First-principles data

SrCd₅Bi₄ (space group #164), +0.5% uniaxial deformation along [112̄0] by r2SCAN → unit cell dimension a 4.754 Å, lattice parameter c 15.83 Å, density ρ 7.934 g/cm3, average nearest-neighbour interatomic distance 3.054 Å, minimum first-shell coordination distance d_min of Cd 2.978 Å, first-shell Cd bond distance (max.) 3.338 Å
Cr3WB4 (space group Pc), +2.4% biaxial strain in the (001) plane by r2SCAN+rVV10 → near-Fermi-level density of states (DOS, window half-width ≈ 0.4 eV) 0.569 states/eV per atom